| crystal | method | remark | ΔH‡_298K for a single step [kJ/mol] |
|---|---|---|---|
| gas-phase reaction GeMe3(NHEt) → GeMe3(NH2) + C2H4 | CCSD(T)//PBE0-D3(BJ) | not checked against measurements | 268.8 |
| gas-phase reaction AlMe2(NEtMe) → AlHMe2 + MeN=CHMe | ωB97M(2)//PBE0-D3(BJ) | not checked against measurements; the saddle lies below the separated products | 149.5 |